| formula | space group | theory | theoretical band gap [eV] |
|---|---|---|---|
| Sr$_{7}$Ge$_{6}$ | Pnma, orthorhombic | DFT (r2SCAN) | 0.00 |
| TlPbTeI | R3m | r2SCAN+rVV10 | 1.20 |